Relaxed structures from a DFT study of the gas-phase ligand exchange GaHF2 + SiH4 → GaH2F + SiH3F

They can include metastable forms and fragments. Learned potentials proposed many of the starting structures.

The products' complex (2 F, 1 Ga, 5 H and 1 Si atoms, singlet), relaxed in ωB97X-D3(BJ):
9
pbc="F F F"
Ga -0.146 0.594 -1.708
F -0.871 1.369 -0.255
F 0.562 -0.825 -0.2
H -1.148 -0.311 -2.48
Si 0.152 -0.53 1.38
H -1.312 -0.612 1.515
H 0.8 -1.665 2.08
H 0.756 0.745 1.798
H 1.207 1.235 -2.129
